- Cu₃Zn (space group P6₃/mmc, #194): BEEF-vdW density of states within about 0.2 eV of the Fermi level 0.257 states/eV per atom
- Fe₃Ni₁₃ (space group P6̄m2, #187): optB88-vdW density of states within about 0.4 eV of the Fermi level 1.085 states/eV per atom, spin polarisation near the Fermi level -55.13 %, largest spin moment on one atom 2.758 μB
- Sb₂S₂Se (space group R3m, #160), substitutional Cl impurity at the Se site (ClSe), substitution level 1/7: MACE-MPA-0 (machine-learned potential) (remark: doubtful: it includes the strain energy of another functional's geometry) substitution energy -0.80 eV
- Cs₄KNaAs₂ (space group P6̄m2, #187): LDA theoretical band gap 0.00 eV